Task: estimate the BEEF-vdW on rev-vdW-DF2 geometries result for an ordered monolayer of the phosphonic acid C2H7O3P (R-PO(OH)2 → RPO3H* + ½ H2, R = ethyl) on bare Ag(111) (4.63 molecules per nm², 1 per cell) (remark: not checked against measurements).
Answer: reaction energy per molecule relative to the uncoated surface and gas-phase molecules (negative = favorable) -0.69 eV and work function of the unfunctionalized surface 4.65 eV

Task: estimate the HSE06 result for the Zn-vacancy pair (ZnAl–VN) in wurtzite AlN (P63mc) (charge -1, spin 1/2, about Cs symmetry, nucleus: Al with 4 N at 1.87 to 1.89 Å, 3.05 Å from the atom with the most spin) (remark: the isotropic part lacks core polarization).
Answer: ²⁷Al principal hyperfine constant Aii (smallest in magnitude) 14.7 MHz, intermediate-magnitude principal value of the ²⁷Al hyperfine tensor 14.9 MHz and aluminum-27 A-tensor principal value with the largest magnitude 18.9 MHz

Q: What does ωB97M-V/SMD//B3LYP-D4 with no outer waters give for the [B(H3SiO4)2(OH)] species in an aqueous medium (trigonal planar, singlet, ligand bound by 2 O, protonated at O ×6; ligand, in any protonation state: silicate)?
A: The partial charge on B from IAO population analysis is 0.98 e, the avg. IAO charge on a bound H3SiO4 ligand is -0.34 e, the hydroxide ligand IAO charge is -0.30 e and the charge of the most positive hydrogen atom in the intrinsic atomic orbital basis is 0.432 e.

Q: What does CCSD(T)//ωB97X-D3(BJ) give for the gas-phase dissociative electron attachment e⁻ + C5Me5H → C9H13 (SMILES CC1=C(C)C(C)=C(C)[CH]1) + CH3⁻ (parent molecule: pentamethylcyclopentadiene) (remark: not checked against measurements)?
A: The thermochemical onset at 0 K is 2.89 eV.

Q: What does optB88-vdW//rev-vdW-DF2 give for IrH(CO)4 adsorbed on NH-precovered Ir(111) with 5.8 NH per nm² (cell cross-section 1.03 nm^2) (remark: the same calculation in rev-vdW-DF2 missed its lab check on clean surfaces; the layer rearranges into a higher form than its reference, and a lower one may exist; an adsorbed state may be short-lived)?
A: The Ead (negative = bound) is -2.65 eV.

Task: estimate the HSE06 on r2SCAN geometries result for a Zn atom (bonded to 4 O; to 5 O without the defect; 3.29 Å from the defect) at an O vacancy holding one H (charge +1; as H on metal; the missing O was bonded to 2 Ga and 1 Zn; nearest metals Ga at 1.8 Å, Zn at 2.0 Å, Ga at 2.8 Å, Zn at 3.3 Å and Ga at 3.5 Å) in amorphous multicomponent oxide with In, Ga and Zn cations in a mole ratio of 1:3:2 (remark: such values missed their lab check; a learned potential made the glass; includes a lasting rearrangement of the glass).
Answer: C_Q(⁶⁷Zn) -42.9 MHz

Q: What does r2SCAN give for an additional F atom in a-Ru72B28 (strongest binding site in one cell, Ru neighbor distances 2.11/2.13/2.25/2.57 Å) (remark: a most stable site has a host atom moved to another place, and a lower one may have been missed; a learned potential made the glass)?
A: The F vibrational frequency (frozen host, lowest of three modes) is 200 cm⁻¹, the frequency of the second-lowest of the three fluorine vibrational modes with the host held fixed is 295 cm⁻¹ and the ω_max of the three F vibrational modes in the frozen-host approximation is 358 cm⁻¹.

Task: estimate the rev-vdW-DF2 result for an ordered monolayer of the amine C6H7N (R-NH2 → RNH2*, R = phenyl) on bare (111)-oriented nickel surface (remark: not checked against measurements; a small difference, which magnifies errors).
Answer: energy change per molecule added on taking the packing density from 3.21 to 3.85 per nm² (negative if energy is released) -0.8 eV and energy change per molecule added on taking the packing density from 3.85 to 4.81 per nm² (negative if energy is released) 0.1 eV

Q: What does LAK on r2SCAN geometries give for an O atom (bonded to 2 In, 1 Ga and 1 Zn; 2.23 Å from the defect) at interstitial H (charge -1; as a hydroxyl; nearest metals Zn at 2.2 Å, Ga at 2.2 Å, In at 2.7 Å, Zn at 2.8 Å and Ga at 3.1 Å) in amorphous multicomponent oxide with In, Ga and Zn cations in a mole ratio of 1:2:1 (remark: such values missed their lab check; a learned potential made the glass; metals trap two of the electrons, and in HSE06 such forms are almost never as stable as charge +1; the sign means little, as η is near 1)?
A: The ¹⁷O QCC (C_Q) is 2.47 MHz.

Q: What does PBEsol on HSE06 geometries give for the S-S pair (SSi–SSi) in diamond cubic Si (Fd-3m) (charge +1, spin 1/2, about D3d symmetry, nucleus: Si with 4 Si at 2.35 to 2.36 Å, 4.51 Å from the atom with the most spin, mean of 6 alike) (remark: probably depends on the cell's size; sensitive to the k-mesh; the isotropic part lacks core polarization)?
A: The ²⁹Si isotropic hf coupling (Axx + Ayy + Azz)/3 is -7.99 MHz and the axial spin-dipolar term b of the ²⁹Si A-tensor (A∥ = a_iso + 2b) is -0.06 MHz.

Q: What does r2SCAN+rVV10 give for a C atom (in C3H10NOSn; bonded to 3 H and Sn) of the adsorbed product of the step O-SnMe(NMe2)2* + H2O → O-SnMe(NMe2)(OH)* + HNMe2 (earlier: SnMe(NMe2)3 binds at O-H and loses NMe2 as HNMe2) on hydroxylated (0001) slab of wurtzite ZnO (bridging OH: 5.6 nm⁻²) (0.92 nm⁻² coverage) (remark: the slab has an unscreened polarization field; the product may have lower forms)?
A: The carbon–hydrogen bond length is 1.09 Å, the carbon–tin bond length is 2.14 Å and the height h above the top non-H atom of the adsorbate-free slab is 3.4 Å.

Q: What does PBEsol ΔSCF on r2SCAN geometries give for the Hf-Zr pair (HfAl–ZrAl) in α-Al2O3 (R-3c) (charge -2, atom: Zr with 6 O at 2.13 to 2.26 Å, 1 Hf at 2.52 Å and 1 Al at 2.70 Å, part of the defect) (remark: such values missed their lab check, which had only other elements)?
A: The Zr 3d core-level binding energy shift relative to substitutional Zr on the Al site in charge state +1 is -6.01 eV.

Task: estimate the DD-r2SCAN result for a N vacancy defect (VN) in c-BN (N↑ − N↓ equivalent to 1 μB at q = +2 and 0 μB at q = +1) (remark: such values missed their lab check).
Answer: reorganization energy in charge state +2, from the optimized geometry of charge state +1 1.12 eV, HR factor, q = +2, starting at the q = +1 geometry 12, effective phonon energy ħΩ in charge state +2, along the +2/+1 configuration coordinate 89 meV, reorganization energy in charge state +1, from the optimized geometry of charge state +2 1.04 eV, HR factor, q = +1, starting at the q = +2 geometry 11 and effective phonon energy ħΩ in charge state +1, along the +2/+1 configuration coordinate 88 meV

Task: estimate the r2SCAN+rVV10 result for the reaction Mn(SCH3)* + Cl* + CH3SH(g) → Mn(SCH3)2* + HCl(g) at a top Mn atom (originally bonded to 5 Cl) on MnCl2(10-14) (1.58 nm^2 surface supercell) (remark: not checked against measurements).
Answer: reaction energy of ligand uptake 0.42 eV

Q: What does harmonic transition-state theory on optB88-vdW//rev-vdW-DF2 give for the reaction Rh(CH2CHCHCH2)(Cp)* → Rh(cyclo[CCHCHCHCH])(CH2CHCHCH2)* + H* on Rh(111) precovered with 7.6 CO per nm² (1.57 nm² cell) (remark: the same calculation in rev-vdW-DF2 missed its lab check on clean surfaces' barriers; an adsorbate's ring lies on the surface, and has nearly left its metal; the barrier may be too low, as DFT didn't follow the whole path; may be too fast, as any rise to the separated fragments isn't counted)?
A: The log10 kf(200 °C) in s⁻¹ is 5.5, the log10 kf(300 °C) in s⁻¹ is 6.8 and the log10 kf(400 °C) in s⁻¹ is 7.8.

Task: estimate the PBEsol + transition-state theory with r2SCAN vibrations result for V_W on the Si–W-terminated C11b WSi2(110) surface (ideal bulk-truncated surface) (remark: the same calculation in r2SCAN missed its lab check on pure metals' adatoms; this ideal face wouldn't be stable in equilibrium).
Answer: log₁₀(D∥ / cm² s⁻¹) of the defect at 300 °C, parallel to [-110] -20.7

Q: What does r2SCAN+rVV10 give for the ligand transfer F* + SiCl3(CH3) → Cl* + SiFCl2(CH3), which hands Cl to a top Zr atom (originally bonded to 6 F) on β-ZrF4(100) (1.54 nm² cell) (remark: this method missed its lab check on barriers)?
A: The activation energy Ea, referenced to the adsorbed state is 0.87 eV, the transition state energy with respect to the separated reactants is 0.16 eV, the reverse activation barrier relative to the adsorbed products is 0.96 eV and the max_(i<j) (Ej − Ei) along the reaction path, including desorption is 0.87 eV.

Task: estimate the rev-vdW-DF2 result for an ordered monolayer of the carboxylic acid C13H26O2 (R-COOH → RCOO* + ½ H2, R = dodecyl) on bare Nb(110) (5.21 molecules per nm², 2 per cell) (remark: this kind of calculation missed its lab check; such changes were mostly too negative; a carboxylate has bent over, and binds through its carbon too).
Answer: work function shift ΔΦ on coating -1.15 eV

Task: estimate the PBEsol ΔSCF on r2SCAN geometries result for the Al-Nb pair (AlTi–NbTi) in tetragonal SrTiO3 (charge 0, atom: O with 1 Al at 1.92 Å, 1 Nb at 1.96 Å and 4 Sr at 2.74 to 2.82 Å, 1.9 Å from the defect) (remark: such values missed their lab check).
Answer: O 1s core-level shift relative to the same site in the perfect crystal 0.31 eV and O 1s core-level binding energy shift relative to the average over O sites in the perfect crystal 0.32 eV

Task: estimate the r2SCAN ΔSCF result for an O atom (neighbours Ga at 1.83 Å (which has 4 O), Ga at 1.84 Å (4 O), In at 2.33 Å (4 O); 3.62 Å from the defect) at an O vacancy (charge 0; the missing O was bonded to 1 In, 1 Ga and 1 Zn; nearest metals Zn at 1.5 Å, In at 1.6 Å, Ga at 2.6 Å, Ga at 3.3 Å and In at 3.7 Å) in amorphous InGaZnO4 generated with a cooling rate of 3 K/ps (remark: not checked against measurements; a learned potential made the glass).
Answer: EB(O 1s) − ⟨EB(O 1s, defect-free film)⟩ 0.16 eV

Q: What does PBEsol give for the band of the torsion of CH3 bonded to N (mixed with the skeletal bend at N bonded to two C and Hf; the 2nd highest in wavenumber of 3 such; one mode per cell) at the reacting site after the step SiMe2(NMe2)2 → SiMe2(NMe2)* + NMe2* on pristine m-HfO2(-111) surface (supercell cross-section 1.3 nm²) (remark: not checked against measurements; the product may have lower forms)?
A: The surface-normal component of the infrared intensity per cell is 0.6 km/mol.

Q: What does rev-vdW-DF2 give for the reaction SiI2CH3* → CH3* + SiI2* on Mo/Si-terminated tetragonal MoSi2(110) (remark: not checked against measurements)?
A: The energy change of the surface reaction, each species adsorbed on its own is 0.75 eV.

Task: estimate the HSE06 on r2SCAN+rVV10 geometries result for polar orthorhombic (Pca21) ZrO2 with Y on 3.12% of the cation sites and V on 3.12% of the cation sites (stress-free, one quasi-random Zr30YVO64 cell, uniform polarization reversal through the tetragonal structure) (remark: not checked against measurements).
Answer: ferroelectric switching barrier 21.0 meV per formula unit

Task: estimate the rev-vdW-DF2 result for a parallel bilayer of GaSe-type AlS on PtS2 in AbC CaaC stacking (sites lettered from the bottom, anions in capitals, strained to a common lattice) (remark: not checked against measurements).
Answer: energy relative to AbC AbbA stacking 73.71 meV per unit cell, interlayer distance between facing atomic planes 3.675 Å and change in electrostatic potential from the bottom vacuum to the top vacuum 86.9 mV